Compound	Symmetry	System	Theory	Theoretical band gap [eV]
Zn6CuZr2	#164	-	HSEsol+SOC	0.00
Ni3Mo	#194	(10-10) surface, 8.7 Å thin film	HSE06	0.00
GaNiLa2Si2	#44	(100) surface, 8.3 Å thin film	HSE03	0.00
Co3Rh2	#139	(101) surface, 5.1 Å thin film	r2SCAN	0.00
Rb3K3Cd6As5P	P31m	-	HSE06	0.53
ZrSHBr	#160	-	revTPSS	2.12
Bi2Sc5Sb2Te	#12	-	PBEsol	0.00
Sc6Ga2N	Fm-3m	-	HSEsol	0.00
ZnAlAsSe	R3m	(11-20) surface, 8.0 Å film	HSE12s	2.64
RhPt4	-	(110) film, about 9 Å thick ({210} on the underlying cubic axes)	PBEsol	0.00
In4SiCS2	#121	-	PBEsol	0.47
diindium pentatelluride	#12	atomically thin sheet, 1 layer thick	HSE06+D3	1.83